DFT results

Hf₂Ni₂AlSb in I4̄2d by r2SCAN shifted to the HSE06 gap => refractive index extrapolated to infinite wavelength 4.45, ε_inf 19.8, n at 589 nm 4.58, long-wavelength refractive-index anisotropy 0.021, refractive-index anisotropy at 589 nm 0.380, E_onset (direct absorption, α = 1/μm) 0.81 eV
In₂SnS₅ in P1 by r2SCAN+rVV10 shifted to the HSE06 gap => refractive index extrapolated to infinite wavelength 2.33, ε_inf 5.41, n at 589 nm 2.49, long-wavelength refractive-index anisotropy 0.233, refractive-index anisotropy at 589 nm 0.265, E_onset (direct absorption, α = 1/μm) 2.50 eV
Tl(NO₃)₃·3H₂O in R3̄ by r2SCAN+rVV10 shifted to the HSE06 gap => refractive index extrapolated to infinite wavelength 1.71, ε_inf 2.93, n at 589 nm 1.74, long-wavelength refractive-index anisotropy 0.086, refractive-index anisotropy at 589 nm 0.091, V_d 34
Na3Ag3MgBr8 in R-3m by r2SCAN+rVV10 shifted to the HSE06 gap => refractive index extrapolated to infinite wavelength 1.87, ε_inf 3.50, n at 589 nm 1.91, long-wavelength refractive-index anisotropy 0.021, refractive-index anisotropy at 589 nm 0.024, V_d 31
C₁₆H₂₀N₂O₂ in P1 by r2SCAN+rVV10 shifted to the HSE06 gap => refractive index extrapolated to infinite wavelength 1.69, ε_inf 2.87, n at 589 nm 1.72, long-wavelength refractive-index anisotropy 0.169, refractive-index anisotropy at 589 nm 0.184, V_d 37
AgAlP₂S₆ in C2 by r2SCAN+rVV10 shifted to the HSE06 gap => refractive index extrapolated to infinite wavelength 2.51, ε_inf 6.29, n at 589 nm 2.65, long-wavelength refractive-index anisotropy 0.370, refractive-index anisotropy at 589 nm 0.453, V_d 14
NpHBr₅ in C2/c by r2SCAN+rVV10 shifted to the HSE06 gap => refractive index extrapolated to infinite wavelength 1.97, ε_inf 3.87, n at 589 nm 2.05, long-wavelength refractive-index anisotropy 0.228, refractive-index anisotropy at 589 nm 0.261, E_onset (direct absorption, α = 1/μm) 2.77 eV
BiSF in P6₃/mmc by r2SCAN shifted to the HSE06 gap => refractive index extrapolated to infinite wavelength 2.84, ε_inf 8.05, n at 589 nm 3.20, long-wavelength refractive-index anisotropy 0.408, refractive-index anisotropy at 589 nm 0.583, E_onset (direct absorption, α = 1/μm) 2.86 eV
Cs₂LiCmI₆ in Fm3̄m by r2SCAN+rVV10 shifted to the HSE06 gap => refractive index extrapolated to infinite wavelength 1.91, ε_inf 3.65, n at 589 nm 1.96, V_d 24, E_onset (direct absorption, α = 1/μm) 4.10 eV, theoretical excess of the optical onset over the energy gap 0.12 eV
RbTl(BF₄)₂ in R3̄m by r2SCAN shifted to the HSE06 gap => refractive index extrapolated to infinite wavelength 1.46, ε_inf 2.13, n at 589 nm 1.47, long-wavelength refractive-index anisotropy 0.001, refractive-index anisotropy at 589 nm 0.002, V_d 64
CaIrF₆ in C2/m by r2SCAN+rVV10 shifted to the HSE06 gap => refractive index extrapolated to infinite wavelength 1.64, ε_inf 2.69, n at 589 nm 1.68, long-wavelength refractive-index anisotropy 0.079, refractive-index anisotropy at 589 nm 0.076, E_onset (direct absorption, α = 1/μm) 2.40 eV
KSnSe₃ in P1̄ by r2SCAN+rVV10 shifted to the HSE06 gap => refractive index extrapolated to infinite wavelength 2.53, ε_inf 6.41, n at 589 nm 2.87, long-wavelength refractive-index anisotropy 0.475, refractive-index anisotropy at 589 nm 0.755, E_onset (direct absorption, α = 1/μm) 1.97 eV